crystal	theory	valence offset (film less substrate) [eV]	conduction offset (film less substrate) [eV]
P6_3/mmc MoTe2(0001) on top of I4_1/amd YVO4(100)	r2SCAN+rVV10 with HSE06 band edges	3.24	-0.01